Simulation summary

orthorhombic MoSi3Ti4 in Cmmm, at 6 gigapascals by DFT-PBEsol -> density of electronic states g(E) within roughly 0.2 eV on either side of the Fermi level 0.863 states/eV per atom
tetragonal NiPt5 in P4/mmm by DFT-r2SCAN -> density of electronic states g(E) within roughly 0.2 eV on either side of the Fermi level 1.032 states/eV per atom, electron spin polarization in an energy window around E_F -31.88 %, largest atomic spin magnetic moment 1.049 μB
orthorhombic Ag2GaIn2Sn3 in C222, under biaxial strain of -1% in the (100) plane by DFT-r2SCAN -> density of electronic states g(E) within roughly 0.2 eV on either side of the Fermi level 0.329 states/eV per atom
trigonal Al6CoCu2Ir in P3m1 by DFT-HSE06 -> density of electronic states g(E) within roughly 0.2 eV on either side of the Fermi level 0.188 states/eV per atom
orthorhombic Ge2IrY in Cmcm, at 9 gigapascals by rev-vdW-DF2 -> density of electronic states g(E) within roughly 0.2 eV on either side of the Fermi level 0.409 states/eV per atom
tetragonal CuDy2Ga in P4/mmm, uniaxial ε_[001] = -2.25%, ε_⊥ = 0 by HISS (remark: not the ground state) -> density of electronic states g(E) within roughly 0.2 eV on either side of the Fermi level 0.473 states/eV per atom, electron spin polarization in an energy window around E_F 9.12 %, largest atomic spin magnetic moment 5.078 μB
orthorhombic In3Ni5 in Cmmm, under biaxial strain of -1.6% in the (010) plane by HSEsol (remark: doubtful: the k-mesh, or the interpolation on it, may be too coarse) -> density of electronic states g(E) within roughly 0.2 eV on either side of the Fermi level 0.407 states/eV per atom
trigonal OsTa2 in P-3m1 by DFT-PBEsol -> density of electronic states g(E) within roughly 0.2 eV on either side of the Fermi level 0.618 states/eV per atom, avg. Fermi velocity v_F 5.443 10⁵ m/s
Au2PdAg in Fm-3m by DFT-PBEsol -> density of electronic states g(E) within roughly 0.2 eV on either side of the Fermi level 0.281 states/eV per atom, avg. Fermi velocity v_F 9.439 10⁵ m/s, elastic modulus C11 151.4 GPa, elastic modulus C12 165.7 GPa, elastic modulus C44 87.26 GPa
P3Se4 in R-3m by optB86b-vdW -> density of electronic states g(E) within roughly 0.2 eV on either side of the Fermi level 0.435 states/eV per atom
trigonal Al2Ga2NSb3 in P3m1, at the lattice parameters of Ga2Al2NAs3 by DFT-PBEsol -> density of electronic states g(E) within roughly 0.2 eV on either side of the Fermi level 0.173 states/eV per atom
IrCo2Cu2Al in Imm2, at 3 GPa by DFT-HSE06 -> density of electronic states g(E) within roughly 0.2 eV on either side of the Fermi level 0.268 states/eV per atom, electron spin polarization in an energy window around E_F -8.83 %, largest atomic spin magnetic moment 2.197 μB
SrPdP in P63/mmc by DFT-r2SCAN -> density of electronic states g(E) within roughly 0.2 eV on either side of the Fermi level 0.529 states/eV per atom, Hill-averaged shear modulus G_H 36.66 GPa, Young's modulus E in the Hill approximation 95.58 GPa, elastic modulus C11 156.8 GPa, elastic modulus C12 88.28 GPa, elastic modulus C13 39.31 GPa
hexagonal In5PdY3 in P-62m, uniaxial strain ∥ [1-100]: -0.75% by HISS -> density of electronic states g(E) within roughly 0.2 eV on either side of the Fermi level 0.232 states/eV per atom, strain energy E_s 0.466 meV per atom, σ (uniaxial, tension positive) -0.866 GPa
HfV2Se6 in C2/m, on the lattice of HfPt2Se6 by DFT (LDA) -> density of electronic states g(E) within roughly 0.2 eV on either side of the Fermi level 0.697 states/eV per atom, electron spin polarization in an energy window around E_F 82.02 %, largest atomic spin magnetic moment 1.262 μB
rhombohedral Ga3SSbTe5 in R3m by vdW-DF -> density of electronic states g(E) within roughly 0.2 eV on either side of the Fermi level 0.294 states/eV per atom
B2 AlIr, uniaxial strain ∥ [001]: +1.5% by DFT (LDA) (remark: doubtful: the average over energy may be far from the value at the Fermi level itself, and can even change the other way) -> density of electronic states g(E) within roughly 0.2 eV on either side of the Fermi level 0.335 states/eV per atom
epsilon-CFe3, under biaxial strain of -2.25% in the (0001) plane by DFT-PBEsol -> density of electronic states g(E) within roughly 0.2 eV on either side of the Fermi level 0.844 states/eV per atom, electron spin polarization in an energy window around E_F -31.75 %, largest atomic spin magnetic moment 1.762 μB, E_MAE (easy axis > 0) 0.047 meV per atom, magnetocrystalline anisotropy energy density (positive for an easy axis) 0.805 MJ/m³, orbital moment of the most magnetic element 0.041 μB [measured: unstrained CFe3 (cementite, Pnma): magnetic anisotropy constant = 0.334 MJ/m³ (single crystal, 5 K, magnetocrystalline anisotropy energy, easy axis c, hard axis a)]
hexagonal CaSiZn in P6_3/mmc, under biaxial strain of -2.25% in the (0001) plane by N12-SX -> density of electronic states g(E) within roughly 0.2 eV on either side of the Fermi level 0.177 states/eV per atom
monoclinic Cd2O4SnZn in P2/m, at 16 gigapascals by SOGGA -> density of electronic states g(E) within roughly 0.2 eV on either side of the Fermi level 0.116 states/eV per atom
orthorhombic B2Co in Pmmn by SG4 -> density of electronic states g(E) within roughly 0.2 eV on either side of the Fermi level 0.668 states/eV per atom
GdSc2ZnN in P4/mmm by PBEsol+U+D3(BJ) -> density of electronic states g(E) within roughly 0.2 eV on either side of the Fermi level 0.739 states/eV per atom, electron spin polarization in an energy window around E_F -24.24 %, Hill-averaged shear modulus G_H 72.52 GPa, Young's modulus E in the Hill approximation 177.9 GPa, elastic modulus C11 210.1 GPa, elastic modulus C12 82.16 GPa
monoclinic PtS2Se2W in Pm by r²SCAN+D3(BJ) -> density of electronic states g(E) within roughly 0.2 eV on either side of the Fermi level 0.573 states/eV per atom
tetragonal Pd2Ti in I4/mmm by DFT (LDA) -> density of electronic states g(E) within roughly 0.2 eV on either side of the Fermi level 0.717 states/eV per atom, avg. Fermi velocity v_F 3.190 10⁵ m/s